DFT results

Co<sub>2</sub>PBr (space group P-6m2), (0001) in-plane biaxial strain of -0.5%; DFT-PBE; lattice constant a 3.243 Å; lattice constant c 6.319 Å; density 6.599 g/cm³; mean distance to the nearest neighbour 2.348 Å; shortest distance from Br to its first shell of neighbours 2.701 Å; longest distance from Br to its first shell of neighbours 2.701 Å